First-principles data

hydroxylated β-Ga$_2$O$_3$(010) with 5.8 terminal and 5.8 bridging OH per nm², etch step *Ga + *OH + HF(g) + HF(g) → *Ga-F + HF(g) + H2O(g) (HF turning OH into H2O, with a second HF as the proton's relay), 1.37 nm² surface cell / r2SCAN+rVV10 (remark: the saddle covers only a later part of the step; charges from the smooth valence density) / Bader charge of the reacting O atom at the transition state -1.34 e
α-cristobalite SiO2(101) with 4.9 single silanols per nm², reaction In-O-H* + TiCl4 → In-O-TiCl3* + HCl (next cycle's ligand exchange; following O-H* + InMe3 → O-InMe2* + CH4 and then O-InMe2* + H2O → O-InMe(OH)* + CH4 and then O-InMe(OH)* + H2O → O-In(OH)2* + CH4; the grafted In is bonded to one O and one OH of the surface), 1.63 nm² cell / r2SCAN+rVV10 (remark: other bonds change too; the starting surface has a lower form; charges from the smooth valence density) / Bader charge on the reacting O atom in the transition state -1.20 e / Bader charge on the reacting H atom in the transition state 0.58 e / Bader charge on the reacting Ti atom in the transition state 2.07 e / Bader charge on the reacting Cl atom in the transition state -0.64 e